Calculations on an interstitial Al atom in hafnon (hafnium(IV) silicate) with HSE06 yield a distance from the Al atom to its nearest neighbour, O (charge +3) of 1.81 Å and a distance from the Al atom to its nearest neighbour, O (charge +1) of 1.68 Å.
Calculations on the gas-phase dissociation AlCl2(dmp) → AlCl2 + dmp (dmp: 3-dimethylaminopropyl) with ωB97M-V//ωB97X-D3(BJ) (remark: not checked against measurements) yield a bond dissociation energy at 0 K of 4.86 eV.
With transition-state theory on optB88-vdW//r²SCAN+rVV10, we obtain for tris(acetylacetonato)ruthenium adsorbed on AlN(0001) with every outermost Al atom capped, 75% by NH<sub>2</sub> and 25% by NH<sub>3</sub> (1.00 nm² slab cell, gas phase at 10 Pa) (remark: not checked against measurements; crowded by its periodic images; the polar slab has an unscreened field) a log10 of the equilibrium fractional coverage by the intact molecule, ignoring reactions (250 °C) of -6.6.
With r²SCAN+rVV10, we obtain for TiO<sub>2</sub>:Bi (rutile, 2 Bi_Ti + 1 V_O in 8 f.u.) (lowest-energy configuration found, relaxed to zero stress, space group Cm, parent rutile axes with a ≤ b) (remark: this method missed its lab check; the cell is polar, so this may be a frozen ferroelectric's response; undoped rutile TiO2 comes out much too soft) a soft-mode frequency along a of 230 cm-1, a soft-mode frequency along b of 230 cm-1, a soft-mode frequency along c of 131 cm-1, a soft-mode share of the ionic permittivity along a of 0.28, a soft-mode share of the ionic permittivity along b of 0.28 and a soft-mode share of the ionic permittivity along c of 0.22.
With rev-vdW-DF2//r²SCAN+rVV10, we obtain for tricarbonyl(trimethylenemethane)ruthenium adsorbed on a full inhibitor layer of hexafluoroacetylacetone (enol) (bound by Hhfac + NH2* → C5HO2F6* + NH3; 1.7 per nm²), less one molecule per cell, on amorphous Si<sub>3</sub>N<sub>4</sub> with surface densities of 4.3 NH<sub>2</sub> and 4.3 NH per nm² (A = 1.16 nm² per cell) (remark: not checked against measurements; one patch of a glass that a learned potential made; the slab has a lower form) a molecular adsorption energy (negative if bound) of -0.66 eV.
With r2SCAN, we obtain for B-substituted 4H-SiC (P63mc, 2.08% of Si atoms replaced, dopant density 1.0×10²¹ cm⁻³) (dopants: neutral and periodic, site: hexagonal, neighbors: 4 C, lattice: undoped r2SCAN, site symmetry: 3m, SOC: off) (remark: not checked against measurements; another form is close in energy, and other methods may prefer it) a band velocity relative to the undoped band's (corrected for the array's band folding, at the Fermi surface) of 0.99, a spectral weight kept by the unfolded band (at the Fermi surface) of 92 %, a share of the band on B (at the Fermi surface) of 1.5 % and a share of the band on the replaced atom before doping (at the Fermi surface) of 0.5 %.
Calculations on an O atom (bonded to 1 In and 3 Zn; 3.22 Å from the defect) at interstitial H (charge +1; as a hydroxyl; nearest metals In at 2.6 Å, In at 2.7 Å, In at 2.7 Å, Zn at 2.7 Å and Zn at 3.6 Å) in amorphous InGaZnO4 of low density (5.24 g/cm³) with LAK on r²SCAN geometries (remark: such values missed their lab check; a learned potential made the glass; the sign means little, as η is near 1) yield a quadrupole coupling C_Q of ¹⁷O of 1.22 MHz.
Calculations on a substitutional Si impurity at the As site in indium monoarsenide with DD-RSH-CAM yield a distance from the Si atom to its nearest neighbour, In (charge 0) of 2.55 Å and a displacement of the Si atom from the lattice site (charge 0) of 0.01 Å.
With r²SCAN with HSE06 band edges, we obtain for a substitutional C impurity at the Zr site in ordered Hf<sub>0.5</sub>Zr<sub>0.5</sub>O<sub>2</sub> (#65) (under the most favourable growth conditions for the dopant, Δμ_C = -1.89 eV and Δμ_Zr = -9.04 eV relative to the elemental phases) (remark: the host itself is unstable; the chemical potentials are unsure; not checked against measurements) a formation energy with Fermi level at valence band top (charge +4) of -0.65 eV, a formation energy with Fermi level at valence band top (charge +3) of 0.39 eV, a formation energy with Fermi level at valence band top (charge 0) of 2.53 eV, a formation energy with Fermi level at valence band top (charge -1) of 7.69 eV, a formation energy with Fermi level at valence band top (charge -2) of 11.15 eV and a formation energy with Fermi level in mid gap of 2.53 eV.
With ωB97X-D3(BJ), we obtain for gaseous IrBr3⁻ (doublet, anion of: iridium tribromide) (remark: a ground state's spin is unsure) a Hirshfeld charge on the Ir atom of -0.03 e, a least positive Hirshfeld charge on one Br atom of -0.34 e, a most positive Hirshfeld charge on one Br atom of -0.29 e, a Hirshfeld spin population on the Ir atom of 0.85, a lowest Hirshfeld spin population on one Br atom of -0.02 and a highest Hirshfeld spin population on one Br atom of 0.08.
With ωB97X-D3(BJ), we obtain for gaseous Zr(iPr)Cl3 (name: trichloro(isopropyl)zirconium) a Hirshfeld charge on the Zr atom of 0.63 e, a Hirshfeld charge on the isopropyl ligand of -0.06 e and a Hirshfeld charge on each Cl atom of -0.19 e.
With ωB97M-V/SMD//B3LYP-D4, we obtain for the scission of the Si-N bond of Si(NH<sub>2</sub>)<sub>2</sub>(OH)-NHSiH<sub>3</sub> (a Si3N4 model cluster) by OH⁻ in aqueous solution (3 additional explicit water molecules, 1 M etchant, associative mechanism) (remark: this method missed its lab check) an electronic energy of the product complex relative to the separated reactants of -92.8 kJ/mol.